First-principles data

(101)-oriented alpha-cristobalite SiO2 with 4.9 Q3 Si-OH surface sites per nm², gain peak (mostly the antisymmetric C-H stretch of CH3 bonded to N; the higher in wavenumber of 2 such) in the infrared difference spectrum (after less before, reacting groups only, field normal to the surface, 20 cm-1 line width) of the step O-H* + HfCp(NMe2)3 → O-Hf(C5H5)(NMe2)2* + HNMe2, A_cell = 1.6 nm²
functional: r2SCAN+rVV10
remark: such values missed their lab check in r2SCAN+rVV10; the product may have lower forms
band position (harmonic approximation): 3109 cm-1

Ru(0001) (clean), band of the rock of CH3 bonded to C (the 3rd highest in wavenumber of 4 such; 2 modes per cell) at the reacting site after the step AlMe2(OiPr) → AlMe(OiPr)* + Me*, A_cell = 1.0 nm²
functional: r2SCAN+rVV10
remark: such values missed their lab check in r2SCAN+rVV10; the product may have lower forms
intensity-weighted harmonic frequency ΣI_iω_i/ΣI_i: 908 cm-1
harmonic frequency with H replaced by D: 690 cm-1

aminated monoclinic HfO2(001) with surface densities of 3.8 bridging NH2/nm² and 3.8 bridging OH/nm², band of the bend of OH bonded to two Hf and Mo (the lower in wavenumber of 2 such; 2 modes per cell) at the reacting site after the step N-H* + MoO2Cl2 → N-MoO2Cl* + HCl, A_cell = 1.1 nm²
functional: r2SCAN+rVV10
remark: such values missed their lab check in r2SCAN+rVV10; the product may have lower forms; less sure, as it couples to atoms that were held
intensity-weighted harmonic frequency ΣI_iω_i/ΣI_i: 595 cm-1

clean Si(001)-2×1, band of the bend of SnH bonded to three Si (2 modes per cell) at the reacting site after the step AsH3(g) → AsH2* + H* (at the two atoms of one dimer (bare Si and bare Sn)), 2.4 nm² cell
functional: r2SCAN+rVV10
remark: the product may have lower forms
intensity-weighted harmonic frequency ΣI_iω_i/ΣI_i: 459 cm-1
harmonic frequency with H replaced by D: 325 cm-1